Simulation summary

| formula | case | functional | remark | result |
|---|---|---|---|---|
| baddeleyite (zirconia) | La-vacancy pair (La<sub>Zr</sub>–V<sub>O</sub>), q = -1, 3-fold coordinated O site, host O–Zr bond lengths 2.05–2.16 Å | r2SCAN | such values missed their lab check | mean O 1s BE shift vs. defect-free bulk in the initial-state approximation (2 atoms 3.3 Å from the defect centre, lower-valued of 2 groups at this distance) -0.43 eV; initial-state chemical shift of the oxygen 1s binding energy, referenced to the perfect lattice, for the atom with the higher value of 2 distinct kinds lying 3.3 Å from the centre of the defect -0.14 eV; O 1s binding energy shift relative to defect-free bulk in the initial-state approximation (single atom 3.4 Å from the defect centre) 0.01 eV; O 1s binding energy shift relative to defect-free bulk in the initial-state approximation (single atom 3.9 Å from the defect centre) -0.05 eV; O 1s binding energy shift relative to defect-free bulk in the initial-state approximation (single atom 4.9 Å from the defect centre) -0.33 eV |
| alpha-alumina | Cl-La pair (Cl<sub>O</sub>–La<sub>Al</sub>), in the q = +1 charge state | r2SCAN | such values missed their lab check | ΔE<sub>B</sub>(O 1s) relative to the perfect crystal (initial state, mean of 2 atoms 2.2 Å from the defect centre) 0.10 eV; ΔE<sub>B</sub>(O 1s) relative to the perfect crystal (initial state, mean of 2 atoms 2.3 Å from the defect centre) -0.04 eV; O 1s binding energy shift relative to defect-free bulk in the initial-state approximation (single atom 2.7 Å from the defect centre) 0.55 eV; O 1s binding energy shift relative to defect-free bulk in the initial-state approximation (single atom 3.2 Å from the defect centre) 0.03 eV; O 1s binding energy shift relative to defect-free bulk in the initial-state approximation (single atom 3.3 Å from the defect centre) 0.77 eV; ΔE<sub>B</sub>(O 1s) relative to the perfect crystal (initial state, mean of 2 atoms 3.5 Å from the defect centre) 0.33 eV |